Calculated properties

* low-density non-crystalline InGaZnO₄ (mass density 5.53 g/cm³), Ga atom (bonded to 4 O at 1.76 to 1.90 Å), defect-free, quenched sample 5: DFT-r2SCAN (remark: such values missed their lab check; a learned potential made the glass) ⁷¹Ga C_Q -26.6 MHz, electric field gradient asymmetry parameter 0.16